Simulation summary

According to r2SCAN molecular dynamics, one impact of a neutral 25 eV Ar atom on clean Cu(111) (incident along the normal, on a line that passes 0.71 Å from Cu at the top and 1.90 Å from Cu at the top, slab at 0 K, depths below the host's highest atom, negative above it) (remark: one trajectory, not a mean) has an E_kin of the projectile at 38 fs of 4.52 eV, an E_kin of the projectile at 52.6 fs of 3.59 eV, an E_kin of the projectile at 67.2 fs of 4.74 eV, an E_kin of the projectile at 80.5 fs of 5.14 eV, an E_kin of the projectile at 106.3 fs of 5.28 eV and an E_kin of the projectile at 119.2 fs of 5.29 eV. According to CCSD(T)//ωB97X-D3(BJ), the ionizing electron–Al(NCO)2 collision in the gas phase that yields the Al(NCO) cation, a neutral NCO fragment and 2 free electrons (remark: not checked against measurements) has a thermodynamic threshold energy at 0 K of 12.34 eV. According to HISS + transition-state theory with a kT/h prefactor, regular O site near the interface between amorphous InGaZnO4 and amorphous HfO2 on top of it (3.1 Å into the amorphous HfO2 from interface 1, total charge +1, reaction: O-H → H on another O, sought towards the channel's middle) (remark: one path at one site in one model; not checked against measurements) has a log10(k_rev/s⁻¹) with zero-point energy correction at 125 °C of 6.2 and a log10(k_rev/s⁻¹) with zero-point energy correction at 400 °C of 9.2. According to rev-vdW-DF2//PBE0-D3(BJ), the gas-phase reaction Zn(C2H5)Br → ZnBr + C2H5 (remark: not checked against measurements) has a molar reaction enthalpy at 298 K of 268.9 kJ mol⁻¹. According to DD-PBE0, interstitial F in amorphous In-Ga-O with an In/Ga atomic ratio of 1/2 (at a site where it rests at charge -1 as a fluoride ion, with F bonded to Ga at 2.01 Å, Ga at 2.05 Å, Fermi level at the conduction band minimum, against ½F2) (remark: a learned potential made the glass; not checked against measurements; one site in one model) has a formation energy of the defect in the -1 charge state of -3.72 eV. According to r2SCAN on PBEsol geometries, randomly placed Ge atoms on Si sites in TiSi2 (Fddd) (2.9 per 100 lattice sites, or 4% of the Si sites) has an approximate relative contribution of titanium to the PDOS at EF of 82 %, an approximate relative contribution of silicon to the PDOS at EF of 17 % and an approximate relative contribution of germanium to the PDOS at EF of 1 %. At the RPBE//rev-vdW-DF2 level, CH3N(CH)CH3 adsorbed on W(110) (remark: the same calculation in rev-vdW-DF2 missed its lab check) shows an energy of formation from CH4(g), NH3(g) and H2(g) of 3.14 eV. According to PBE0-D3(BJ)//ωB97X-D3(BJ), gaseous Ir(CO)(PF3) (name: carbonyl(trifluorophosphine)iridium) (remark: not checked against measurements) has a first vertical ionization energy of 8.43 eV, an electron affinity E(optimized neutral) − E(optimized anion) of 2.22 eV and a vertical detachment energy of the anion of 2.93 eV. According to PBEsol on HSE06 geometries, an Y interstitial (Y_i) in diamond cubic silicon (charge +2, spin 1/2, about C3v symmetry, nucleus: Si with 4 Si at 2.31 to 2.54 Å and 1 Y at 2.55 Å, 2.55 Å from the atom with the most spin) has a net unpaired spin inside the atomic Voronoi polyhedron of 0.029 electrons. According to PBEsol on HSE06 geometries, a defect pair of a vacancy on the Ga sublattice and a Si atom occupying a Ga lattice site (V_Ga–Si_Ga) in wurtzite gallium nitride (P6_3mc) (charge -1, spin 1/2, about C1 symmetry, nucleus: N with 3 Ga at 1.92 to 1.93 Å, with the most spin) has a ¹⁴N Fermi contact hyperfine constant of 23.0 MHz, a nitrogen-14 anisotropic hyperfine parameter (A∥ − a)/2 of 27.6 MHz, a ¹⁴N quadrupole coupling constant e²qQ/h of 2.11 MHz and a net unpaired spin inside the atomic Voronoi polyhedron of 0.610 electrons. According to r2SCAN+rVV10, a shorted metal-ferroelectric-metal structure of Pca2_1 Hf0.5Zr0.5O2(001) with W(110) as top and bottom electrodes (8 cation planes thick, ordered alloy, bcc W strained to fit the film, abrupt single-domain model, polarization counted from cubic fluorite, with La in place of all the outermost cations and 1/2 O removed for each outermost cation at its top interface, polarized toward the top interface, at the interface that the polarization points away from) (remark: not checked against measurements) has an areal density of contacts between zirconium in the film and tungsten in the electrode of 13.9 per nm², a length of the shortest contact between zirconium in the film and tungsten in the electrode of 2.93 Å and an average Zr(film)–W(electrode) bond length of 3.40 Å. According to scalar-relativistic PBE0, an isolated neutral Mo–Os atom pair (lowest electronic state found, classical scattering by the repulsive part of the potential, by centre-of-mass energy) (remark: not checked against measurements) has a transport cross-section σtr at E = 100 eV of 4.73 Å², a transport cross-section σtr at E = 300 eV of 3.24 Å², a transport cross-section σtr at E = 1000 eV of 1.95 Å² and a transport cross-section σtr at E = 3000 eV of 1.09 Å².